DFT results

Calculations on Ge on Ga's site next to interstitial N in wurtzite GaN [P63mc] (charge +1, spin 1/2, about C1 symmetry, nucleus: N with 4 Ga at 1.93 to 1.96 Å, 2.83 Å from the atom with the most spin) with HSE06 yield a smallest-magnitude principal value of the ¹⁴N hyperfine tensor of 7.35 MHz, an intermediate-magnitude principal value of the ¹⁴N hyperfine tensor of 7.38 MHz, a largest-magnitude principal value of the ¹⁴N hyperfine tensor of 13.5 MHz and a core contribution to A_iso(¹⁴N) of -1.88 MHz.
Calculations on an O atom (bonded to 1 Ga and 2 Zn; 2.87 Å from the defect) at an O vacancy (charge 0; the missing O was bonded to 2 Ga and 2 Zn; nearest metals Ga at 1.6 Å, Ga at 1.8 Å, Zn at 2.5 Å, Zn at 2.6 Å and Zn at 2.8 Å) in amorphous Ga-Zn oxide (Ga:Zn = 2:1) with r2SCAN (remark: such values missed their lab check; a learned potential made the glass) yield a C_Q(¹⁷O) of 5.37 MHz and a quadrupolar asymmetry of 0.68.
With LC-ωPBE-D3(BJ)/SMD//B3LYP-D4 with no outer waters, we obtain for the reaction [VO2(OH)2]⁻(aq) + C6H6O2(aq) ⇌ [VO(C6H4O2)(OH)2(H2O)]⁻(aq) (ligand, in any protonation state: catecholate) (remark: not checked against measurements, and ωB97M-V/SMD's mean absolute error on binding constants is 9.3 log units) a log K at 25 °C of -4.5.
With HISS, we obtain for a vacant Si site near the interface of SiO2 on 4H-SiC(1-100) (3.7 Å into the 4H-SiC from interface 1, at a site bonded to 4 C) (remark: one site in one model; shallow levels aren't counted; the defect moves or rebonds away from this site) a trap charge state in equilibrium with EF at Ev of 4H-SiC of 2 e and a stable charge state for EF at the 4H-SiC conduction band minimum of -3 e.
With r2SCAN molecular dynamics, we obtain for a primary knock-on hafnium atom in HfO2 (monoclinic baddeleyite structure, axes a < b < c, β = 99°, bonded to 7 O, 192-atom cell at 0 K, kicked along [-1 0.71 -0.52], 22° from pointing at a bonded neighbour, on a line that passes 0.8 Å from the O atom 4.9 Å ahead) (remark: this method missed its lab check in oxides; from the kinematics of one head-on collision with a free atom) a minimum xenon ion kinetic energy to reach the recoil threshold for any stable defect of 31.8 eV and a minimum electron kinetic energy to reach the recoil threshold for any residual lattice damage of 1180 keV.
Calculations on the gas-phase reaction RhF6 + HCOOH → Rh(HCOO)F5 + HF with r2SCAN-D4//ωB97X-D3(BJ) (remark: the same calculation in ωB97M-V missed its lab check on activation energies) yield an enthalpy of TS 1 of 3 at 298 K relative to the separated reactants, quartet surface of 149.0 kJ mol⁻¹.
With transition-state theory on r2SCAN+rVV10, we obtain for the reaction Ca-O + NH3 → Ca-NH2 + H-O of one molecule with one Ca-O bond in a-CaMgSi2O6 (at one 2.44 Å bond picked as typical, with the attacked Ca bonded to 5 O, and the leaving O to 1 Si, 1 Mg and 2 Ca at angles of 90°, 95° and 123° to the bond) (remark: not checked against measurements; a learned potential made the glass; other bonds change too; the search is unsure in glasses with a metal; a higher saddle may lie on the way; no tunnelling or back reaction) a log10 of the reaction rate constant k in s⁻¹ at 400 °C, starting from the molecular precursor state beside the bond of -0.4, a lg r at 400 °C (reaction frequency r per bond in s⁻¹, gas uptake equilibrated at 1 bar) of -11.3, a log10 of the reaction rate constant k in s⁻¹ at 900 °C, starting from the molecular precursor state beside the bond of 5.2 and a lg r at 900 °C (reaction frequency r per bond in s⁻¹, gas uptake equilibrated at 1 bar) of -4.3.
Calculations on nitrogen on the silicon site near the Si4O5N2/silicon(001) interface (2.1 Å into the Si from interface 1) with r2SCAN (remark: one site in one model; includes a wider rearrangement of the stack; the same calculation in HSE06 missed its lab check) yield an energy of the +1/0 charge transition level above the valence-band maximum of silicon of 0.70 eV.